Simulation summary

w-aluminum nitride, tin-for-aluminum substitution (Sn(Al)), charge 0, spin 1/2, about Cs symmetry, nucleus: Al with 4 N at 1.88 to 1.89 Å, 3.06 Å from the atom with the most spin, mean of 2 alike
functional: r²SCAN on HSE06 geometries
remark: this charge is never the stable one; the isotropic part lacks core polarization
isotropic ²⁷Al hyperfine coupling a: -8.18 MHz
axial ²⁷Al hyperfine coupling b (A∥ = a + 2b): 0.19 MHz

beta-Ga2O3 (C2/m), Al on Ga's site next to Be on Ga's site, charge 0, spin 1/2, on the Ga site with 4 O at a mean 1.84 Å and the Ga site with 6 O at a mean 2.00 Å, about C1 symmetry, nucleus: Al with 6 O at 1.88 to 2.00 Å, part of the defect, 4.68 Å from the atom with the most spin
functional: hybrid DFT (HSE06)
remark: the isotropic part lacks core polarization
isotropic ²⁷Al hyperfine coupling a: -0.03 MHz
axial ²⁷Al hyperfine coupling b (A∥ = a + 2b): 0.19 MHz

α-aluminum oxide, defect pair of a magnesium-for-aluminum substitution and a germanium-for-aluminum substitution (Mg(Al)–Ge(Al)), charge -1, spin 1/2, about C3 symmetry, nucleus: Al with 6 O at 1.85 to 2.00 Å, 3.53 Å from the atom with the most spin, mean of 3 alike
functional: PBEsol on HSE06 geometries
remark: this charge is never the stable one; the isotropic part lacks core polarization
isotropic ²⁷Al hyperfine coupling a: 5.34 MHz
axial ²⁷Al hyperfine coupling b (A∥ = a + 2b): 0.70 MHz